Cu2InGaSe4 in I-4; SevenNet-0 (machine-learned potential) (remark: without LO-TO splitting); highest phonon wavenumber at q = 0 (without LO–TO splitting) 207 cm^-1